First-principles data

According to r2SCAN, He bound to the Al vacancy in cubic AlNi3 (space group #221) (He coordinated by 12 Ni) (remark: run without spin, though r2SCAN would give the crystal moments) has a q_Bader(He) of -0.09 e and a He Bader volume of 5.1 Å³. According to r2SCAN, He bound to the Ru vacancy in tetragonal Al3Ru2 (space group #139) (9 Al and 5 Ru around the helium atom) has a q_Bader(He) of -0.13 e and a He Bader volume of 5.6 Å³. According to r2SCAN, He_i migration in tetragonal Ti2N (space group #136) (top of the minimum-energy path for diffusion along [001], 4 Ti and 1 N in the coordination shell of He) has a q_Bader(He) of -0.18 e and a He Bader volume of 4.8 Å³. At the r²SCAN+rVV10 level, one He atom in amorphous SiC:H with a hydrogen content of 42 at.% (simulation cell Si40C44H60) (at one cell's bottleneck, in a ring of 13 Si and 13 C atoms, centred 1.23 Å from the nearest atom of the undisturbed glass, closest contact He to H 1.78 Å, at the transition state) (remark: the glass is a bond-switching model) shows a net atomic charge on He (Bader) of -0.03 e, a maximum displacement d_max of any glass atom of 0.69 angstrom and an energy cost of deforming the glass of 0.28 eV.